Computed values

Formula & Symmetry & System & Functional & Remark & Result \\
\hline
GdTiO3 & Pnma & (001) face, 8.0 Å film & DFT-r2SCAN & - & largest local spin magnetic moment μ_spin 6.819 μB \\
CuMnBiSe3 & P21/m & - & DFT-r2SCAN & not the ground state & average volume per atom 22.7 Å^3/atom \\
Hf4Ag3PdCu4 & I4mm & - & DFT-PBEsol & - & D(E) averaged from about 0.4 eV below to about 0.4 eV above EF 0.451 states/eV per atom; GH 40.95 GPa; modulus of elasticity (Hill average) 112.6 GPa; maximum zone-centre vibrational frequency of the computational cell 188.8 cm-1; formation energy referenced to the P4/mmm phases of HfPdCu and HfAgCu -7.670 meV atom⁻¹; Poisson's ratio (Voigt–Reuss–Hill average) 0.375 \\
AlS & C2/m & - & PBEsol+D3(BJ) & doubtful: it includes the strain energy of another functional's geometry & ΔHf -0.88 eV/atom \\
LiCdInSe3 & Cm & (010) face, 8.4 Å film & DFT-PBEsol & - & surface energy γ 0.37 J m-2 \\
NbCo4Al & F-43m & germanium substitutional on aluminum (Ge_Al), 1 in 4 & MS0 & doubtful: it includes the strain energy of another functional's geometry & substitution energy E_sub 1.15 eV \\
Ba6GaSb2 & P31m & neutral interstitial gallium (Ga_i), 27-atom cell, from the pure elements & optPBE-vdW & doubtful: it includes the strain energy of another functional's geometry & energy of formation -0.59 eV \\
MgPbSe2 & R3m & aluminum substitutional on magnesium (Al_Mg), 1 in 7 & DFT-HSE06 & doubtful: it includes the strain energy of another functional's geometry & substitution energy E_sub 1.45 eV \\
Sc2S3 & Fddd & (001) surface, 21.8 Å film & DFT-HSE06 & - & ionisation energy 6.07 eV \\
Ru3Ga2Al & Cmmm & (100) face, 8.4 Å film & OFR2 & - & workfunction 4.67 eV \\
β-MoB2 & R-3m & Br substituting for B (site 1 of 2), 1 in 16 & HSEsol & - & D(E) averaged from about 0.4 eV below to about 0.4 eV above EF 0.193 states/eV per atom \\
Au3InBi & P3m1 & - & WC & - & D(E) averaged from about 0.4 eV below to about 0.4 eV above EF 0.352 states/eV per atom \\
AuInSn & P6_3mc & neutral missing gold atom (v_Au), 24-atom cell & HISS & - & D(E) averaged from about 0.4 eV below to about 0.4 eV above EF 0.352 states/eV per atom \\
LaYO3 & P6/mmm & (10-11) surface, 4.0 Å film & SevenNet-0 (machine-learned potential) & - & surface energy γ 0.50 J m-2 \\
Ru2TaNbC3 & P-1 & - & DFT-PBEsol & - & D(E) averaged from about 0.4 eV below to about 0.4 eV above EF 0.397 states/eV per atom; formation energy referenced to the C2/m phases of Ru2Ta2C3 and Ru2Nb2C3 -0.771 meV atom⁻¹ \\
BaRu2As2 & - & (101)-oriented slab, about 8 Å thick (on the ordered crystal's own axes) & DFT-r2SCAN & - & workfunction 4.19 eV \\
BaSrSn2O4 & Pmm2 & - & MS0 & - & average volume per atom 23.0 Å^3/atom \\
Zn2SiO4 & I-42m & (101) surface, 8.1 Å film & DFT-PBEsol & - & electron affinity χ 4.33 eV \\
NbAu4 & I4/mmm & - & DFT-HSE06 & - & D(E) averaged from about 0.2 eV below to about 0.2 eV above EF 0.384 states/eV per atom \\
Fe3Co & I4/mmm & neutral oxygen interstitial defect (O_i), 32-atom cell & DFT-PBEsol & - & maximum host-atom displacement Δr_max 0.249 Å \\
MnTa2F12 & P-1 & - & rVV10 & - & ΔHf -3.18 eV/atom \\
Cd3Zn2SeTe4 & Imm2 & - & DFT-r2SCAN & - & conduction-band effective mass 0.10 m_e \\
SrCaRhGa & R3m & (11-20) face, 6.4 Å film & DFT-r2SCAN & - & workfunction 3.04 eV \\
Mn3Fe3PtNi & P4mm & chromium substitutional on manganese (Cr_Mn) (next to 4 Fe, 4 Mn and 4 Ni), 1 in 12 & DFT-r2SCAN & doubtful: the cells may be in different spin or electronic states, so their differences needn't come from the stated change & substitution energy E_sub -1.84 eV \\